## NdHBr2 (space group P6_3/mmc)
r2SCAN+rVV10 results
formation energy: -1.77 eV/atom

## FeV2O6 (space group C2/c)
Meep, on r2SCAN+U with the gap of HSE06 results
WGP ER (λ = 193 nm): 24.7 dB
193 nm transmittance as a wire-grid polarizer: 29 %

## Sr2Pt3 (space group Cmce)
the Boltzmann equation for a metal (r2SCAN, scaled by Ziman's formula, with PBEsol's spin-orbit correction) results
phonon-limited resistivity at 77 K from the Ziman formula (r2SCAN, including any spin-orbit correction): 5.10 μΩ cm

## β-Y2Si2O7 (space group C2/m), temperature: 300, mass of: Y, mass: 114.8
Boltzmann equation in r2SCAN, with Y's mass set to 114.8 results
κ_l,avg (300 K, BTE, r2SCAN, mass of one element modified): 8.19 W/(m·K)
lattice thermal conductivity along the most conductive direction at 300 K (BTE, r2SCAN, atomic mass of one element changed): 10.51 W/(m·K)
lowest directional κ_L at 300 K (r2SCAN, phonon BTE, mass of one element altered): 5.93 W/(m·K)
lattice thermal conductivity anisotropy κ_max/κ_min at 300 K with one element's mass changed (BTE, r2SCAN): 1.77
κ_lat (avg., isotopically pure, 300 K, r2SCAN-BTE, mass of one element modified): 8.20 W/(m·K)
mean phonon Γ/ω at 300 K (r2SCAN BTE, atomic mass of one species altered): 1.70 %

## ZnAlSbTe (space group R3m), temperature: 300
PBEsol results
phonon thermal conductivity κ_ph in the best heat-conducting direction at 300 K (Boltzmann transport, PBEsol functional): 14.20 W/(m·K)
average κ_L at 300 K without isotope scattering (PBEsol, phonon BTE): 14.33 W/(m·K)
PBEsol-BTE ratio of four-phonon to total scattering for heat-transporting modes at T = 300 K: 17.1 %
mean free path at which the normalised cumulative κ_ph reaches 0.5 at 300 K in PBEsol BTE calculations: 118.3 nm
κ_L along a at 300 K (PBEsol, phonon BTE): 14.20 W/(m·K)
b-axis lattice thermal conductivity κ_lat at 300 K (PBEsol, phonon BTE): 14.20 W/(m·K)

## Cu2BeGeTe4 (space group I-42m)
r2SCAN results
bulk elastic modulus: 56 GPa

## Sr9Sn3N2 (space group P-3m1), (10-10) surface
r2SCAN results
surface formation energy: 0.61 J/m²

## PdTi3Se6 (space group R-3)
r2SCAN+rVV10, with independent particles results
Im(ñ) of the film at 365 nm: 1.91
film refractive index at 365 nm: 2.57

## Mg3WO6 (space group R-3), temperature: 300, grain: 20, mass of: Mg, mass: 54.9
Boltzmann equation in r2SCAN+U, with Mg's mass set to 54.9 results
average lattice thermal conductivity for a grain size of 20 nm at 300 K (BTE, r2SCAN+U, atomic mass of one element changed): 1.83 W/(m·K)

## Zr2RhCu (space group Fm-3m), (331) surface
r2SCAN+rVV10 results
work function: 3.64 eV

## InGaN2 (space group I-42d)
Boltzmann equation in r2SCAN results
relative coherence contribution to the lattice thermal conductivity at 300 K (BTE, r2SCAN): 0.47 %
highest-to-lowest directional ratio of lattice thermal conductivity κ_l at 300 K obtained by solving the BTE with r2SCAN force constants: 1.06
r2SCAN BTE phonon thermal conductivity κ_ph in the direction of poorest heat conduction at 300 K: 60.64 W/(m·K)
mean ratio of phonon line width to phonon frequency at 300 K (DFT-BTE, r2SCAN): 0.26 %
BTE-calculated mean phonon thermal conductivity κ_ph at 300 K using the r²SCAN functional: 63.01 W/(m·K)

## V5Ge2B (space group I4/mcm), (100) surface
r2SCAN results
surface formation energy: 2.23 J/m²

## MoFe2B4 (space group Immm), gap: HSE06
an index that was given by hand results
remark: with an index that was given by hand
reticle-induced offset in best focus between two pitches: 5.9 nm
absorber thickness for OD = 3 at λ = 193 nm: 43 nm
dense L/S contrast of the mask: 93.9 %
film refractive index at 193 nm: 2.00
Im(ñ) of the film at 193 nm: 2.45

## TmTaB4 (space group P6/mmm), (0001) surface
r2SCAN results
surface formation energy: 3.05 J/m²

## AlGeO2 (space group R-3m)
r2SCAN results
net magnetization: 0.00 μB per atom

## K2NiF4-type calcium orthogermanate
HSE06, on the structure from r2SCAN0, of the electrons alone, at long wavelengths results
refractive index n (HSE06): 1.868
birefringence Δn calculated with HSE06: 0.014

## Ca6HfO8 (space group Fm-3m)
r2SCAN+rVV10 results
lattice contribution to the thermal conductivity at 300 K, maximized over direction (Boltzmann equation, r2SCAN functional): 8.48 W/(m·K)

## Ca2LaCu6 (space group P6/mmm)
r2SCAN results
G-modulus: 21 GPa
Young's modulus: 57 GPa

## Ca2CoO3 (space group Immm)
r2SCAN+rVV10 results
calculated band gap: 0.12 eV

## Al2V4O9 (space group P-3c1)
r2SCAN with independent particles and HSE06's gap, at 589 nm results
double refraction at 589 nm (if that is longer than the direct-gap wavelength): 1.497
sub-direct-gap refractive index n(589 nm): 3.19

## Nd2Mn3Sb4S12 (space group P-1)
r2SCAN results
D_calc: 4.68 g cm⁻³
energy relative to the most stable decomposition products: 10 meV per atom

## La3CuCl3 (space group Pm-3m)
r2SCAN+rVV10 results
bulk elastic modulus: 52 GPa

## Ba3Sc4O9 (space group R-3m)
r2SCAN0 results
calculated band gap: 6.05 eV

## Li4Cr5Ti3O16 (space group P2/m)
r2SCAN+U results
remark: the magnetic order is undecided
maximum local magnetic moment: 2.40 μB
spontaneous magnetization: 0.08 T
E(lowest non-FM order) − E(FM): -2 meV per magnetic atom